Simulation summary

Crystal	Symmetry	Case	Theory	Remark	Substitutional energy [eV]
LaZrN2	R-3m	Mo substituting for Zr, 1 in 7	BEEF-vdW	-	3.35
In2PbBr6	R3	Hg substituting for In (site 1 of 2), 1 in 8	DFT-LDA	doubtful: it includes the strain energy of another functional's geometry	1.74
Zn5Ag5Ca2	Pmmm, orthorhombic	Ca-site Sr (next to 10 Ag and 8 Zn), site fraction 1/4	DFT (PBEsol)	-	0.07
NpNa5O6	C2/m, monoclinic	Na-site Sr (site 3 of 3), site fraction 1/15	DFT (PBEsol)	-	-2.52
SrBi2O4	C2/m	As substituting for O (site 3 of 4), 1 in 16	DFT-LDA	doubtful: it includes the strain energy of another functional's geometry	5.29
GaIn3Se4	P-6m2, hexagonal	Se-site S (site 1 of 4), site fraction 1/24	vdW-DF2	doubtful: it includes the strain energy of another functional's geometry	-0.19
Cu2InAlO4	Pmma	Pb substituting for Cu (site 1 of 2), 1 in 8	DFT-LDA	-	0.85
GaNb6Ti	Amm2, orthorhombic	Ti-site Zr, site fraction 1/4	SevenNet-l3i5 (machine-learned potential)	-	0.16
Al3ZnMg3	P63/m, hexagonal	Al-site Hg, site fraction 1/12	r2SCAN meta-GGA	-	-0.06
Al6TaTi5	Cmmm, orthorhombic	Ti-site vanadium (next to 8 Al, 1 Ta and 3 Ti), site fraction 1/15	r2SCAN meta-GGA	-	0.43
IrCr3V4	P4/mmm, tetragonal	vanadium-site Hf, site fraction 1/16	HSE06 hybrid DFT	doubtful: it includes the strain energy of another functional's geometry	1.29
WPt6Ag	P4/mmm	Li substituting for Ag, 1 in 4	MS-PBEl	doubtful: it includes the strain energy of another functional's geometry	-1.65
Hf2CaBaO6	Imm2, orthorhombic	O-site N (site 2 of 3), site fraction 1/18	r2SCAN meta-GGA	-	5.52
Ni6MoHf	P-6m2, hexagonal	Ni-site Co (site 1 of 2), site fraction 1/18	SevenNet-0 (machine-learned potential)	-	0.30
PdSe6Br2	P-1, triclinic	Br-site Te, site fraction 1/6	r2SCAN+D3(BJ)-ATM	doubtful: it includes the strain energy of another functional's geometry	1.17
A15 IrV3	Pm-3n, cubic	Ir-site Sn, site fraction 1/8	PET-OMat-S (machine-learned potential)	-	2.00